Simulation summary

| formula | symmetry | system | theory | remark | result | experiment |
|---|---|---|---|---|---|---|
| Cd2SeTe2Zn | #36 | Zn vacancy | r2SCAN+rVV10 with HSE06 band edges | further charges may be stable | number of unpaired spins in charge state 0 0.00; number of unpaired spins in charge state -1 1; number of unpaired spins in charge state -2 0.00 | - |
| (0001) Ba2ClN surface | #166 | terminated by a half-occupied layer of Cl, with Ba beneath, from the bulk band edges | r2SCAN+rVV10 | - | valence band maximum below the vacuum level 4.66 eV | - |
| (211) CsCl-type BaS surface | - | BaS-terminated, with BaS beneath, from the bulk band edges | r2SCAN+rVV10 | - | valence band maximum below the vacuum level 4.33 eV | BaS (cubic, Fm-3m): ionisation energy 4.9 eV (298 K, photoelectric threshold) |
| Mg2Sb2Sr | #164 | Sb vacancy | HSE06 hybrid DFT | further charges may be stable | (+/2+) CTL above the VBM 0.12 eV; (+/2+) CTL below the CBM 1.37 eV; (0/+) CTL above the VBM 1.48 eV; (0/+) CTL below the CBM 0.02 eV | - |
| (100) InKTe2 surface | #140 | Te-terminated, with KIn beneath, from the bulk band edges | HSE06 hybrid DFT | - | electron affinity 4.09 eV | - |
| C3N6Sc2 | #167 | Zn replacing Sc | r2SCAN with HSE06 band edges | further charges may be stable | (-/0) CTL above the VBM 1.01 eV; (-/0) CTL below the CBM 3.66 eV | - |
| ClCuSe2 | #14 | - | r2SCAN+rVV10 | - | heat of formation -0.38 eV/atom | - |
| TbCo4B4 | P42/nmc | (101) surface, ending in half a plane of Tb2B2 over Co | r2SCAN meta-GGA | - | isotropic surface stress f (tensile positive) 3.5 N/m | - |
| chalcopyrite As2BeSn | - | Li replacing Be | HSE06 hybrid DFT | - | (-/0) CTL above the VBM 0.03 eV; (-/0) CTL below the CBM 1.31 eV | - |
| Ga6Mn2Zr3 | #59 | neutral Zr vacancy, Wyckoff position 2a at (0.25, 0.25, 0.23), Zr-rich limit | r2SCAN meta-GGA | - | formation enthalpy 2.32 eV | - |
| HfAuGa | P-6m2 | (10-11) surface, ending in Au over Hf | r2SCAN meta-GGA | - | work function 4.31 eV | - |
| (100) In5IrY surface | #123 | YIrIn2-terminated, with 3 In beneath and, on the other side, terminated by 3 In, with YIrIn2 beneath | r2SCAN meta-GGA | - | γ_avg 0.96 J/m^2; mean tensile surface stress τ (in-plane average) 2.0 N/m | - |
| B6Ba6O18SrZr | #148 | K replacing Ba | r2SCAN with HSE06 band edges | further charges may be stable | (-/0) CTL above the VBM 1.43 eV; (-/0) CTL below the CBM 4.44 eV | - |
| BeHgSe2 | #33 | Br replacing Se, crystallographic site 4a located at 0.05, 0.6, 0.67 | HSE06 hybrid DFT | - | (0/+) CTL above the VBM 1.91 eV; (0/+) CTL below the CBM 0.01 eV | - |
| CuAl0.875Ga0.125Se2 | #122 | random alloy | HSE06 hybrid DFT | - | computed band gap in the presence of spin-orbit coupling 2.09 eV; computed bandgap bowing coefficient b 0.53 eV | - |
| CaFe2O4-type In2O4Sr | - | Mg replacing In, 4c site at fractional coordinates (0.07, 0.25, 0.39), growth optimized for forming this defect | r2SCAN with HSE06 band edges | - | formation energy at the VBM for charge state +2 1.13 eV; formation energy at the VBM for charge state +1 1.06 eV; formation energy at the VBM for charge state 0 1.50 eV; formation energy at the VBM for charge state -1 2.57 eV | - |
| (101) Cl3Cs2O3Re surface | #62 | terminated by 2 Cl, with CsCl beneath | r2SCAN+rVV10 | - | change in distance of the outermost Cl atoms from the slab midplane on relaxation -0.06 Å | - |
| Na2O7Sb4 | #15 | F replacing O, 8f site at (0.14, 0.14, 0.49), most favorable growth conditions for the defect | r2SCAN with HSE06 band edges | - | formation energy at the VBM for charge state +1 -1.25 eV; formation energy at the VBM for charge state 0 1.78 eV; formation energy at the VBM for charge state -1 4.54 eV | - |
| (100) NiPS surface | #198 | PS-terminated, with 2 Ni beneath | r2SCAN meta-GGA | - | work function 5.26 eV | - |
| Cu2O3 | #43 | Li at an interstitial site, in equilibrium with the competing phases the host would decompose into | r2SCAN with HSE06 band edges | further charges may be stable | formation energy at the VBM for charge state +1 -0.41 eV | - |
| (001) CCoY surface | #131 | Y-terminated, with CoC beneath | r2SCAN meta-GGA | - | work function 3.32 eV | - |
| C6H6Cl2FeN2S2 | C2/c | (100) surface, ending in H over C | r2SCAN+rVV10 | - | isotropic surface stress f (tensile positive) 0.1 N/m | - |
| LaAs2P3 | P21/m | Si on P's site, site 4f at 0.38 0.59 0.02, in the growth that favours it most | r2SCAN with HSE06 band edges | - | formation energy at the VBM for charge state 0 0.45 eV; formation energy at the VBM for charge state -1 0.47 eV | - |
| M-LiO8Ta3 | - | Ta self-interstitial | HSE06 hybrid DFT | further charges may be stable | (4+/5+) CTL above the VBM 3.80 eV; (4+/5+) CTL below the CBM 1.18 eV; (3+/4+) CTL above the VBM 3.82 eV; (3+/4+) CTL below the CBM 1.17 eV; (2+/3+) CTL above the VBM 4.22 eV; (2+/3+) CTL below the CBM 0.76 eV | - |